Simulation summary

Ag<sub>3</sub>KCl<sub>5</sub>F (Amm2) | r²SCAN | mean atomic volume 24.2 A^3/atom
KCsTe<sub>3</sub> (Cmc2<sub>1</sub>) | r²SCAN | conduction-band effective mass 0.50 m0
Pb<sub>4</sub>SrSe<sub>5</sub> (Immm) | r²SCAN | hole eff. mass (directional harmonic avg.) 0.216 m0
LiNbO2 (P63/mmc), Mn substituting for Li, 25% Mn | r²SCAN | net μ<sub>spin</sub> per cell 4 μ_B | largest single-site spin moment (m<sub>max</sub>) 3.571 μ_B
V<sub>2</sub>Zr<sub>3</sub>Ge<sub>3</sub> (P6<sub>3</sub>/mcm), neutral native Zr interstitial, relative to the pure elements, supercell of 32 atoms | PET-OMat-S (machine-learned potential) | ΔE<sub>f</sub> 3.41 eV
Al<sub>3</sub>Ga<sub>3</sub>N<sub>5</sub>P (Cm), neutral native Al interstitial, relative to the pure elements, supercell of 36 atoms | MACE-MPA-0 (machine-learned potential) | ΔE<sub>f</sub> 2.53 eV
Ba<sub>2</sub>NCl (R-3m), Te replacing Cl, 1 out of 7 | r²SCAN | net μ<sub>spin</sub> per cell 1 μ_B | largest single-site spin moment (m<sub>max</sub>) 0.160 μ_B
AuAlClBr3, Se substituting for Br (site 2 of 3) in a sheet, 1 in 18 | HSEsol | calculated maximum bandgap in the neighbourhood of the Fermi energy 2.560 eV | calculated HOMO-LUMO gap 1.776 eV | net μ<sub>spin</sub> per cell 1 μ_B | largest single-site spin moment (m<sub>max</sub>) 0.435 μ_B